DFT results

We ran DFT-HSE06 on Sn₄Cd₂Pb₂Te₃S₅ in Cm (remark: doubtful: it includes the strain energy of another functional's geometry) and found that its energy relative to the composition-weighted average of PbCdSn₂Te₄ and PbCdSn₂S₄ in their Imma forms is 8.989 meV atom⁻¹.